- otherwise clean Si(001)-2×1 with one Sb atom substituted at the nearest equivalent top-layer site that is not bonded to the site, reaction H* + H* → H2(g) (recombinative desorption) at the two atoms of one dimer (Si-H and Si-H), surface cell area 2.36 nm²: rev-vdW-DF2//r²SCAN+rVV10 (remark: r2SCAN+rVV10 missed its lab check on barriers) activation energy E_a 2.42 eV, reverse barrier from the adsorbed products 0.61 eV
- Σ3 (55-1)/(117)[1-10] asymmetric tilt grain boundary in CsCl-type RhAl: r²SCAN + Landauer transport (remark: this method missed its lab check on pure metals' clean boundaries) AR 4.07 fΩ m², mean electron reflectivity seen from the (55-1) grain 62.2 %, mean electron reflectivity seen from the (117) grain 65.9 %, area-normalized Landauer conductance 0.1573 ×10¹⁵ S/m²
- gas-phase ion-pair formation e⁻ + Cu(nacnac)(NH3) → Cu(NH3)⁺ + nacnac⁻ + e⁻, nacnac: N,N'-dimethyl-2,4-pentanediiminato: PBE0-D3(BJ)//ωB97X-D3(BJ) (remark: not checked against measurements) minimum energy thermochemically required for the reaction at 0 K 7.83 eV
- B4 ZnO, Zn vacancy (VZn), total spin moment of 1 μB in the -1 charge state and 0 μB in the -2 charge state: r²SCAN + one-dimensional multiphonon theory with HSE06 coupling (remark: such values missed their lab check badly, and real capture can be far faster) electron capture cross-section σ_n at 300 K via direct multiphonon emission, defect charge q = -1 before capture 1.9e-19 cm²
- alpha-quartz SiO2 in P3221, interstitial Si, net spin 0 μB at charge +2 and 1 μB at charge +1, in a metastable form at charge +1: DD-r²SCAN (remark: one vibration describes it poorly; such barriers missed their lab check, and real ones can be far lower) classical electron trapping barrier from configuration-coordinate potential energy curves, defect charge +2 before capture 1.57 eV, activation barrier for capture of an electron at charge +2, Marcus model 0.78 eV
- CoSi in P2_13, unsupported (100) film with a thickness of 0.66 nm, made, 12 atomic layers, both faces Co/Si-terminated and cut 0.87 Å above the next Co/Si layer, with 5.2 O atoms/nm² adsorbed in an ordered layer on the top face, 300 K, current along the less conductive in-plane <100> axis, by projection on atomic spheres: r2SCAN (remark: magnetic here, unlike the bulk, perhaps spuriously) G_ads/G_total (ballistic, adsorbed O) 2.4 %, ballistic conductance projected onto layer 1 from the top (Co), normalised to the total 9.4 %, ballistic conductance projected onto layer 2 from the top (Si), normalised to the total 1.5 %, ballistic conductance projected onto layer 3 from the top (Si), normalised to the total 1.3 %, ballistic conductance projected onto layer 4 from the top (Co), normalised to the total 16.9 %, ballistic conductance projected onto layer 5 from the top (Co), normalised to the total 11.9 %
- clean TiN(100), surface Ti atom (bonded to 5 N, and to O of the adsorbate; 0.1 Å below the adsorbate-free surface's top heavy atom) beside intact adsorbed BuOH, adsorbed at an areal density of 0.86/nm²: RPBE ΔSCF on r²SCAN+rVV10 geometries (remark: its lab check passed, but had no case like this) Ti 2p3/2 binding energy shift relative to the substrate peak 0.12 eV
- gas-phase EI fragmentation pathway AlH2(OSiH3) + e⁻ → [AlH2]⁺ + SiH3O + 2e⁻: PBE0-D3(BJ)//ωB97X-D3(BJ) (remark: not checked against measurements) minimum energy thermochemically required for the reaction at 0 K 12.75 eV
- dissociation step *CHCHCCHCH → *CHCHC + *C2H2 on the Al-terminated (001) facet of theta-phase CuAl2: RPBE//rev-vdW-DF2 (remark: not checked against measurements) ΔE_r (each adsorbed species calculated separately) 0.57 eV
- gaseous BrF, name: bromine monofluoride: ωB97M-V//ωB97X-D3(BJ) (remark: not checked against measurements; spin-contaminated) vertical detachment energy (VDE) of the anion 3.92 eV
- clean GaN(10-10) surface, etch step COF2(g) → COF (on 1 Ga and 1 N) + F (on 1 Ga) (COF2 breaking its C-F bond), 0.99 nm² supercell: r²SCAN+rVV10 (remark: the path starts from an adduct; the saddle covers only a later part of the step) ΔZPE‡ (relative to the adsorbed state) -0.02 eV
- single gas-phase pair of neutral K and Co atoms, vs. E_cm, classical scattering on the repulsive part of V(r), lowest state found: scalar-relativistic CCSD(T) (remark: not checked against measurements) transport cross-section σ_tr at E = 100 eV 3.00 Å², transport cross-section σ_tr at E = 300 eV 1.80 Å², transport cross-section σ_tr at E = 1000 eV 0.974 Å², transport cross-section σ_tr at E = 3000 eV 0.470 Å²